DFT results

PBEsol predicts that MoRuSi (Pnma) has a calculated band gap of 0.00 eV. HSE06 gives Au4CaAs2 (R-3m) a calculated band gap of 0.00 eV. optB88-vdW gives Rb2Hg3Ti2S8 (P-1) a calculated band gap of 1.74 eV. HSE12s gives AuIn2Sb (Amm2) a calculated band gap of 0.00 eV.